First-principles data

formula, space group, method, mean Bader charge on cobalt atoms [e], mean Bader charge on gallium atoms [e], mean Bader charge on selenium atoms [e]
CoGa₂Se₄, P3̄m1, r2SCAN+rVV10, 0.62, 1.01, -0.66